{"formula": "BaFeRhP2", "sg": "I-4m2", "case": "(100) slab, thickness t = 5.8 Å", "xc": "SevenNet-0 (machine-learned potential)", "γ_surf [J/m2]": 0.88}
{"formula": "AuIn2SnBi", "sg": "P3m1", "case": "(11-20) slab, thickness t = 6.8 Å", "xc": "DFT-HSE06", "mean density of states in a window of roughly ±0.2 eV centred on E_F [states/eV per atom]": 0.328}
{"formula": "rock-salt PbPo", "case": "(001) slab, thickness t = 16.4 Å", "xc": "DFT-r2SCAN", "theoretical energy band gap [eV]": 0.69}
{"formula": "Pd3Sn2S2", "sg": "I2_13", "case": "nitrogen at the sulfur position, 1-in-8 replacement", "xc": "BEEF-vdW", "ΔE_sub [eV]": 2.45}
{"formula": "MoReS3Se", "sg": "Cm", "xc": "OFR2", "remark": "doubtful: the average over energy may be far from the value at the Fermi level itself, and can even change the other way", "mean density of states in a window of roughly ±0.4 eV centred on E_F [states/eV per atom]": 0.438}
{"formula": "CaRh2GaSi", "sg": "P4/nmm", "xc": "DFT-r2SCAN", "lattice parameter along the a axis [Å]": 4.129, "lattice parameter c [Å]": 10.04, "crystal density [g/cm³]": 6.670, "mean nearest-neighbour distance [Å]": 2.551, "smallest interatomic separation [Å]": 2.364}
{"formula": "PtPd2Te6", "sg": "R-3", "case": "(11-20) slab, thickness t = 10.5 Å", "xc": "DFT-HSE06", "electron work function [eV]": 5.09}
{"formula": "Fe3Co2Ni", "sg": "P4mm", "case": "(110) surface, 3.5 Å film", "xc": "MEAM (force field)", "γ_surf [J/m2]": 2.10}